Calculated properties

Formula, Theory, Remark, Activation barrier from the adsorbed reactant [eV]
cleavage of AlHI* into AlI* + H* on a D0₂₃ ZrAl3(110) slab terminated by Al, r2SCAN+rVV10//rev-vdW-DF2, the same calculation in rev-vdW-DF2 missed its lab check, 0.32